Simulation summary

| Compound | Symmetry | Case | Functional | Cell volume per atom [Å³ per atom] |
|---|---|---|---|---|
| AuBa2Sb | P4/mmm | - | LDA | 32 |
| NSe | C2/c | - | r2SCAN+D3(BJ) | 18 |
| MgHgTeSe | Cm | - | r²SCAN | 31 |
| Ta2TiCo9 | P-3m1 | +1.5% biaxial strain in the (0001) plane | r²SCAN | 12 |
| AlZr4InC2 | P-6m2 | - | PET-MAD-S 1.6 (machine-learned potential) | 18 |
| La2PtZn | Amm2 | - | r²SCAN | 26 |
| Ga5InB2P8 | R3m | - | GFN1-xTB (tight binding) | 20 |
| Ru4Ca2Sr2SiGe3 | I4mm | +1.6% biaxial strain in the (001) plane | r²SCAN | 22 |